Calculations on AuGaMn₂ [#123] with r²SCAN yield a mean net atomic charge of Mn from Bader analysis of 0.68 e, a mean net atomic charge of Au from Bader analysis of -1.22 e and a mean net atomic charge of Ga from Bader analysis of -0.14 e.
Calculations on Al₃Ga₂Mg₂ [#65] with r²SCAN yield a mean net atomic charge of Mg from Bader analysis of 1.54 e, a mean net atomic charge of Ga from Bader analysis of -1.08 e and a mean net atomic charge of Al from Bader analysis of -0.31 e.
With r2SCAN+rVV10, we obtain for C14H14Cl2N4O4 [P21/c] an electron effective mass along b of 1.4 m₀.
With r²SCAN, we obtain for CaCsF₆Rh [#74] an E_hull of 19 meV atom⁻¹, a cohesive energy E_c of 4.41 eV atom⁻¹ and a mass density of 3.99 g/cm³.
Calculations on copper germanium selenide [#36] with r²SCAN yield an elastic modulus c44 of 21.0 GPa, an elastic modulus c55 of 25.3 GPa and an elastic modulus c66 of 29.1 GPa.
With r2SCAN+U, we obtain for CaFeO₇P₂ [#2] a NN P–O separation of 1.51 Å, a NN Fe–O separation of 2.01 Å and a NN Ca–O separation of 2.28 Å.
Calculations on Ba₆SbSi₂ [#71] with r²SCAN yield a D(E_F) of 0.33 per eV per atom.
With r²SCAN, we obtain for AuC₂SZr₄ [#187] a hyperbolic bandwidth of 0.00 eV and a ⟨ε_2^inter⟩ (800–2500 nm) of 35.
Calculations on Y2Co3Ga9 [Cmcm] with r²SCAN yield an electric field gradient V_zz at Y of 0.29 ×10²¹ V/m² and a quadrupole asymmetry parameter for yttrium of 0.12.
With r2SCAN+rVV10, we obtain for CsGeKS₂Se [#12] an effective electron mass at 22° to the ab-plane normal of 0.88 m₀, an electron effective mass along b of 0.99 m₀ and an effective mass of electrons in the [101̄] direction of 2.3 m₀.
Calculations on Ag₄Mg₅Pt [#123] with r²SCAN yield a hyperbolic bandwidth of 0.00 eV and a ⟨ε_2^inter⟩ (800–2500 nm) of 23.
Calculations on NbO₄Ti [#109] with GW (G0W0@HSE06) yield a computed lowest direct bandgap of 1.49 eV, a computed band gap including spin-orbit coupling of 1.47 eV, a Z(VBM) of 0.71 and a QP renormalization factor Z_CBM of 0.78.
With r2SCAN+U, we obtain for Co₆F₇O₅ [#1] a DOS effective mass m_d* of the conduction band of 2.2 m₀, a N_C (300 K) of 8.1e+19 per cm³, a ΔE to next CB (same spin) of 0.08 eV, an energy separation to the opposite-spin conduction band minimum of 0.04 eV, a hole effective mass of 4.9 m₀ and a DOS effective mass m*_DOS (holes) of 5.7 m₀.
With r²SCAN, we obtain for MgTi4Se8 [R-3m] a magnetisation μ_0M of 0.072 T and a DOS spin polarization at E_F of 63 %.
With r²SCAN, we obtain for TeTiZr [#62] an elastic modulus c11 of 201 GPa, an elastic modulus c12 of 111 GPa, an elastic modulus c13 of 68.5 GPa, an elastic modulus c22 of 178 GPa, an elastic modulus c23 of 85.5 GPa and an elastic modulus c33 of 213 GPa.
With r2SCAN+rVV10, we obtain for Bi₂Pd₂Sr [#12] a D(E_F) of 0.40 per eV per atom.
Calculations on NSc₃Sn [#221] with r²SCAN yield a DOS(E_F) (with SOC) of 0.57 per eV per atom.
Calculations on Al₂Au₂Cu₃ [#12] with r²SCAN yield a heat of formation of -0.21 eV atom⁻¹.
Calculations on Cu₂RuSc₂ [#139] with r²SCAN yield an imaginary dielectric function ε_2 (interband only) at 3 eV of 14 and an imaginary dielectric function ε_2 (interband only) at 5 eV of 10.
With r2SCAN+rVV10, we obtain for BiNa₄Se₈Sm₃ [#166] a splitting of the top two valence bands of 0.00 eV.
With r²SCAN, we obtain for Ni₃Pr [#166] (remark: metallic, and in good metals electrons carry most of the heat) a bulk-to-shear modulus ratio of 2.70, a longitudinal speed of sound of 4.70 km/s, a v_t of 2.34 km/s, a Debye velocity of 2.63 km/s, a Debye temperature (Θ_D) of 317 K and a κ_L,min of 0.86 W/mK.
Calculations on FrTe₂U [#194] with r2SCAN+rVV10 yield a volume per atom of 42.3 Å3/atom.
With r²SCAN, we obtain for CuMg₄Pt₂ [#166] a n(Pt 5d) per atom summed over filled states of 9.5, an occupied Pt 5d band center relative to the Fermi level of -3.35 eV, a n(Cu 3d) per atom summed over filled states of 9.9 and an occupied Cu 3d band center relative to the Fermi level of -2.92 eV.
With r²SCAN, we obtain for CoCr₂Ir [#139] an intraband plasma frequency of 3.79 eV, a Fermi velocity v_F (rms) of 2.68 ×10⁵ m/s, a ρ_0 × λ of 10.1 ×10⁻¹⁶ Ω m², an ω_p,min of 2.53 eV, a largest intraband plasma frequency of 4.29 eV and a ρλ along the most favorable axis of 8.00 ×10⁻¹⁶ Ω m².